We ran B2GP-PLYP-D3(BJ)//ωB97X-D3(BJ) on the gas-phase dissociation Si(OH)3(OMe) → Si(OH)2(OMe) + OH (remark: not checked against measurements) and found that its 0 K bond dissociation energy is 5.82 eV.
We ran r2SCAN + T-matrix and Boltzmann transport on a substitutional Be impurity at the Hf site in baddeleyite-type hafnium oxide (charge -2, Be relaxed off the site, like an interstitial beside a vacancy, no free-carrier scattering, averaged over directions) (remark: this method missed its lab check on dopants that give free carriers; the defect's scattering is probably a little low; the host's anharmonic force constants fit less well than usual) and found that its lattice heat conductivity for 1 × 10¹⁷ defects per cubic centimetre at 300 K is 13.0 W m⁻¹ K⁻¹, its lattice component of the thermal conductivity at 300 K with 1 × 10¹⁸ defects per cm³ is 13.0 W m⁻¹ K⁻¹, its lattice thermal conductivity (LTC) with 1 × 10^19 defects/cm^3 at T = 300 K is 12.6 W m⁻¹ K⁻¹, its lattice heat conductivity for 1 × 10²⁰ defects per cubic centimetre at 300 K is 9.86 W m⁻¹ K⁻¹ and its lattice thermal conductivity κ<sub>L</sub> (300 K, 1e21 defects/cm³) is 4.69 W m⁻¹ K⁻¹.
We ran r2SCAN+rVV10 on tetragonal (P42/nmc) ZrO2 with La on 12.5% of the cation sites and Nb on 12.5% of the cation sites (stress-free, one quasi-random Zr24La4Nb4O64 cell) (remark: not checked against measurements) and found that its shortest edge length of the pseudo-cubic unit cell is 5.161 Å, its intermediate-length cell edge in the pseudocubic setting is 5.173 Å and its longest pseudocubic lattice parameter is 5.243 Å.
When wz-AlN with a cation-site Gd concentration of 16.7% ((0001) film at +1% biaxial strain, one quasi-random Al40Gd8N48 cell) is calculated with r2SCAN+rVV10, the Al effective coordination number is 3.9, the mean interatomic distance from Al to its bonded neighbors is 1.917 Å, the Gd effective coordination number is 4.1, the mean interatomic distance from Gd to its bonded neighbors is 2.249 Å, the N effective coordination number is 3.6 and the mean interatomic distance from N to its bonded neighbors is 1.933 Å.